First-principles data

Formula  Symmetry  System  Functional  Volume per atom [Å³/atom]
monoclinic Pt8GeSi7  No. 8  -0.5% biaxial strain in the (010) plane  PBE  15.5
PdNiTe4  P2/m  +3% biaxial strain in the (001) plane  PBE+D3(BJ)  23.6
rhombohedral LiAgF2  No. 166  -2% uniaxial strain along [1-100]  PBE  12.5
cubic ScYOsMg  No. 216  -  r2SCAN  20.3